Computed values

With HSE06, we obtain for orthorhombic lanthanum tantalate ((100)-plane biaxial strain: +3%) a lowest optical phonon at the zone centre (negative if imaginary) of 69.81 cm⁻¹. With PBEsol, we obtain for ZrIrGe [P-62m] a density of states within about 0.2 eV of the Fermi level of 0.553 states/eV per atom, a shear modulus (Hill average) of 101.9 GPa, a Young's modulus (Hill average) of 263.2 GPa, an elastic constant C11 of 357.4 GPa, an elastic constant C12 of 150.0 GPa and an elastic constant C13 of 140.3 GPa.